First-principles data

According to MACE-MPA-0 (machine-learned potential), a strontium-on-lanthanum substitution in La2ScIr4Ga3 [C222] (1/6 substitution) has an energy of substitution of 0.84 eV.
At the MACE-MPA-0 (machine-learned potential) level, an iron-on-beryllium substitution in zinc blende BeSe [F-43m] (1/27 substitution) shows an energy of substitution of 2.09 eV.
At the DFT (PBEsol) level, a tungsten-on-copper substitution in tetra-auricupride (AuCu) (1/16 substitution) shows an energy of substitution of 2.19 eV.
According to r2SCAN+D3(BJ)-ATM, a nitrogen-on-oxygen substitution (next to 2 Si) in V2Si2O7 [Fd-3m] (1/28 substitution) (remark: doubtful: it includes the strain energy of another functional's geometry) has an energy of substitution of 3.67 eV.
At the r2SCAN meta-GGA level, a cadmium-on-zinc substitution (site 2 of 3) in Ca6Zn5Ga [C2/m] (1/15 substitution) shows an energy of substitution of -0.25 eV.
At the HSE06 hybrid DFT level, a platinum-on-iridium substitution (next to 4 Ir and 4 Ni) in La2Ir5Ni5 [Pmmm] (1/10 substitution) shows an energy of substitution of -0.45 eV.
According to r2SCAN meta-GGA, a lead-on-thallium substitution in PdAgTl2Cl6 [Fm-3m] (1/8 substitution) (remark: doubtful) has an energy of substitution of 0.01 eV.
At the TM level, Pb substituting for In in In2Se [P63/mmc] (1 in 16) (remark: doubtful: it includes the strain energy of another functional's geometry) shows an energy of substitution of -0.01 eV.
At the BEEF-vdW level, a magnesium-on-silver substitution (13-fold site) in Ag2Cu3 [P4/nmm] (1/16 substitution) shows an energy of substitution of -0.60 eV.
At the HSE06 hybrid DFT level, a scandium-on-titanium substitution in L12 TiPt3 [Pm-3m] (1/8 substitution) (remark: doubtful) shows an energy of substitution of -1.33 eV.
According to r2SCAN+rVV10, a platinum-on-iron substitution in FeNi6Ge [P4/mmm] (1/4 substitution) (remark: doubtful: it includes the strain energy of another functional's geometry) has an energy of substitution of 0.68 eV.
At the r2SCAN+D4 level, Al substituting for B (site 6 of 6) in B6As5Sb [Pm] (1 in 24) (remark: doubtful: it includes the strain energy of another functional's geometry) shows an energy of substitution of 0.59 eV.
At the HSE06+D3(BJ) level, As substituting for S (site 4 of 5) in ZrMo3S5Te3 [P3m1] (1 in 20) (remark: doubtful) shows an energy of substitution of 2.51 eV.
According to HSE06 hybrid DFT, a nickel-on-cobalt substitution in La5CoSn [P4/mmm] (1/4 substitution) has an energy of substitution of -0.95 eV.
According to r2SCAN+SOC, Sn substituting for In in Ca3Pt8In [R3m] (1 in 4) (remark: doubtful: it includes the strain energy of another functional's geometry) has an energy of substitution of 0.58 eV.
According to SevenNet-0 (machine-learned potential), Lu substituting for Hf (15-fold site) in Hf2TiPd4As4 [P1] (1 in 6) has an energy of substitution of -0.56 eV.
At the DFT (PBEsol) level, an oxygen-on-nitrogen substitution in V3PdN [R-3m] (1/7 substitution) shows an energy of substitution of -0.94 eV.
According to DFT (PBEsol), Ni substituting for Cu in V2CuAl [P4/mmm] (1 in 8) has an energy of substitution of -0.45 eV.
According to DFT (PBEsol), a gallium-on-zinc substitution in CoPtZn2 [Fm-3m] (1/16 substitution) (remark: doubtful) has an energy of substitution of -0.59 eV.
At the BLYP level, Li substituting for Co in L12 TaCo3 [Pm-3m] (1 in 24) (remark: doubtful: it includes the strain energy of another functional's geometry) shows an energy of substitution of 0.66 eV.
According to PET-OMat-S (machine-learned potential), Cd substituting for Al in ScIn2Al2N5 [Imm2] (1 in 10) has an energy of substitution of 4.38 eV.
According to optB88-vdW, a titanium-on-hafnium substitution in ScHfTe4 [P2/m] (1/4 substitution) (remark: doubtful: it includes the strain energy of another functional's geometry) has an energy of substitution of 0.47 eV.
According to DFT (PBEsol), a bismuth-on-germanium substitution in Sc2GeSe4 [I41/amd] (1/4 substitution) has an energy of substitution of 0.64 eV.
At the PET-OMAD-S (machine-learned potential) level, a gallium-on-copper substitution in Cu3N [Pm-3m] (1/24 substitution) shows an energy of substitution of 0.00 eV.